We ran HSE06 on a silicon vacancy in alpha-quartz SiO<sub>2</sub> (charge -3, spin 1/2, about C1 symmetry, nucleus: Si with 4 O at 1.61 to 1.62 Å, part of the defect, 3.88 Å from the atom with the most spin) (remark: HSE06, which gave the structure, may spread the hole too far) and found that its local spin population from Voronoi analysis is 0.000 electrons.
When the gas-phase dissociative ionization e⁻ + SiMe3 → SiMe2 + CH3⁺ + 2 e⁻ is calculated with PBE0-D3(BJ)//ωB97X-D3(BJ) (remark: not checked against measurements), the thermochemical threshold at 0 K is 12.83 eV.
We ran r2SCAN on r2SCAN+rVV10 geometries on a surface O atom (bonded to 3 Mo, and to Hf of the adsorbate; 0.2 Å above the adsorbate-free surface's top heavy atom; one of 2 alike) beside reacted HfCp(NMe2)3 (split into C9H17HfN2 (on Mo and O) and C2H6N (on Mo)) on half-monolayer (2×1) phase of O in triply coordinated sites on Mo(110) (at a coverage of 0.89/nm²) (remark: other products may be lower) and found that its net Bader charge of the oxygen atom in the ground state is -1.20 e, its Bader charge of O with the core hole (hole charge included) is -0.80 e and its peak-to-peak variation of the initial-state oxygen 1s shift among like atoms is 0.09 eV.
We ran r2SCAN + Boltzmann transport with a constant relaxation time on rhombohedral Sr-Au-Zn compound Sr<sub>2</sub>Au<sub>6</sub>Zn<sub>3</sub> (space group R-3c) (cell and coordinates from the r²SCAN meta-GGA) (remark: this method missed its lab check on Hall coefficients for a constant mean free path; the mean Hall coefficient's sign depends on the scattering that is assumed) and found that its ordinary low-field Hall coefficient R<sub>H</sub> for B ∥ a at 295 K (negative for electrons) is -1.02 ×10⁻¹⁰ m³/C, its low-field ordinary Hall coefficient R<sub>H</sub> at 295 K for B ∥ c is 2.82 ×10⁻¹⁰ m³/C and its ordinary R<sub>H</sub> at 295 K (low-field limit, directional average, negative if electron-like) is 0.259 ×10⁻¹⁰ m³/C.
We ran r2SCAN-D4/SMD//B3LYP-D4 with no outer waters on VOF<sub>2</sub>(HF)(H<sub>2</sub>O)<sub>2</sub>+ + HF = VOF<sub>2</sub>(HF)<sub>2</sub>(H<sub>2</sub>O)+ + H<sub>2</sub>O (aqueous) (remark: not checked against measurements, and ωB97M-V/SMD's mean absolute error on binding constants is 8.1 log units) and found that its log10(K<sub>eq</sub>) at T = 25 °C is -10.5.
We ran HSE06 on r2SCAN geometries on an O atom (bonded to 1 In and 2 Ga; 3.00 Å from the defect) at an O vacancy holding one H (charge +1; as H on metal; the missing O was bonded to 1 In and 2 Zn; nearest metals In at 1.9 Å, Zn at 2.2 Å, Zn at 2.3 Å, Zn at 3.3 Å and In at 4.1 Å) in underdense amorphous InGaZnO<sub>4</sub> of density 5.24 g/cm³ (remark: such values missed their lab check; a learned potential made the glass; includes a lasting rearrangement of the glass) and found that its nuclear quadrupole coupling constant C_Q of ¹⁷O is 4.98 MHz.
We ran r2SCAN+rVV10 on a surface Al atom (bonded to 3 O, and to F of the adsorbate; 0.3 Å above the adsorbate-free surface's top heavy atom) beside intact adsorbed SiF4 on bare (0001) surface of α-Al<sub>2</sub>O<sub>3</sub> (at a coverage of 0.73/nm²) (remark: partly dissociated, with a bond stretched by over 18%; a bond of the surface opens) and found that its minimum Al–O bond length is 1.71 Å, its longest Al–O bond length is 1.72 Å and its substrate–adsorbate bond distance d(Al–F) is 1.84 Å.
We ran r2SCAN+rVV10 on one Ru atom on free-standing pristine graphene sheet under 2% biaxial tension (adsorption site, 72-atom periodic sheet) and found that its electron work function at the surface on the atom's side is 3.99 eV.
We ran CCSD(T)//ωB97M-V on the gas-phase reaction InH2(iPr) → InH + C3H8 (remark: not checked against measurements; a structure keeps a stray imaginary mode; a lower saddle may have been missed) and found that its ΔH‡ (298 K), one step is 212.3 kJ/mol.
When the reaction SiH3SiHSiH3* → SiH3SiH* + SiH3* on Co/Si-terminated CoSi(100) is calculated with optB88-vdW//rev-vdW-DF2 (remark: the same calculation in rev-vdW-DF2 missed its lab check), the forward barrier E<sub>a</sub>,fwd, referenced to the adsorbed reactant is 0.96 eV.
When a polar o-phase (Pca21) ZrO<sub>2</sub> (010) film with 6 layers of metal ions and vacuum on both sides (bulk P along [001], H<sub>2</sub>O surface density of 2 per 27 Å² on each of the two faces) is calculated with LDA on r2SCAN+rVV10 geometries (remark: not checked against measurements), the energy above the monoclinic bulk (space group P21/c), with H<sub>2</sub>O referenced to the free molecule at 0 K is -86.4 meV per cation and the energy of the parent bulk crystal relative to the bulk monoclinic (P21/c) phase is 40.1 meV per cation.
We ran ωB97X-D3(BJ) on the gas-phase silylation Ti(N(CH3)2)4 + SiH4 → Ti(N(CH3)2)3(SiH3) + HN(CH3)2 and found that its R_Ti–N (reacting bond in reactant 1) is 1.90 Å, its MBO of the reacting Ti–N bond in reactant 1 is 0.96, its Ti Hirshfeld charge (first reactant) is 0.51 e, its R_H–Si (reacting bond in reactant 2) is 1.48 Å and its Mayer bond order of the reacting H-Si bond in the second reactant is 0.96.
When Mo_Se point defect in suspended monolayer 2H-MoSe<sub>2</sub> is calculated with HSE06 (remark: such sites, shapes and spins missed their lab check), the spin magnetic moment per supercell, charge state +1 is 1 μ_B and the spin magnetic moment per supercell, charge state 0 is 2 μ_B.
When a C atom (in CHO2; bonded to 2 O, and to Ru of the surface) of reacted HCOOH (split into CHO2 (on Ru) and H (on Ru)) on bare Ru(0001) (coverage 0.99 per nm²) is calculated with PBEsol ΔSCF on r2SCAN+rVV10 geometries (remark: not checked against measurements; other products may be lower), the ΔE<sub>B</sub>(C 1s) with Φ of the adsorbate-free surface added, referenced to the C site bonded to H and 2 O in gaseous HCOOH is -3.67 eV.
When erbium on the zirconium site in zircon (ZrSiO<sub>4</sub>) (chemical potentials referenced to the elemental phases) is calculated with rev-vdW-DF2 with HSE06 band edges (remark: the guest's 4f shell is frozen; not checked against measurements), the formation energy with the Fermi level at midgap is 0.52 eV and the stable charge state q at midgap E<sub>F</sub> is -1 e.
When gaseous Rh(hfac) (name: (hexafluoroacetylacetonato)rhodium) is calculated with binary-encounter-Bethe (BEB) theory on Hartree-Fock orbitals with an ωB97M-V threshold (remark: not checked against measurements; Hartree-Fock's electronic state may differ from DFT's; a ground state's spin is unsure), the peak electron-impact total ionization cross section (TICS) is 20.4 Å² and the electron energy at which the ionization cross section peaks is 106 eV.